Na on Hf's site in monoclinic HfO2 (P21/c) (net spin 0 μB at charge -1 and 1 μB at charge -2) was studied in r²SCAN + one-dimensional multiphonon theory with HSE06 coupling (remark: one charge is never the lowest (negative U); one vibration describes it poorly; from an extrapolated curve; such values missed their lab check badly, and real capture can be far faster), where its direct multiphonon capture cross-section at 300 K (electron capture at charge -1) equals 4.9e-17 cm². Within r²SCAN+rVV10//rev-vdW-DF2, the reaction Ta(NH3)Br3* → Ta(HBr)(NH2)Br2* on N-terminated ε-TaN(10-11) (remark: the same calculation in rev-vdW-DF2 missed its lab check; only an estimate, as no saddle converged) is found to have an activation barrier from the adsorbed reactant of 2.03 eV. Within LDA, strontium-doped ZrO<sub>2</sub>, monoclinic P21/c polymorph, 3.12% cation-site substitution, 1.56% of O sites vacant as compensation (ε<sub>xx</sub> = ε<sub>yy</sub> = -3% referred to the polar phase's (001) plane, this phase's own lowest-energy orientation, one SQS realization, Zr<sub>31</sub>SrO<sub>63</sub>) (remark: not checked against measurements) is found to have an energy relative to the polar Pca21 film of -12.7 meV per formula unit. Within r²SCAN ΔSCF on r²SCAN+rVV10 geometries, a Ta atom (bonded to 5 O, and to O of the surface) of intact adsorbed Ta(OEt)5 on α-cristobalite SiO<sub>2</sub>(101) with 4.9 Q³ silanols/nm² (surface concentration Γ = 0.61 nm⁻²) (remark: its lab check passed, but had no case like this; its calibration, in a metal, may not carry over; less sure for a transition metal in a compound) is found to have a core-level Ta 4f7/2 binding energy (from the vacuum level of the adsorbate-free surface, calibrated to one measured line) of 31.43 eV.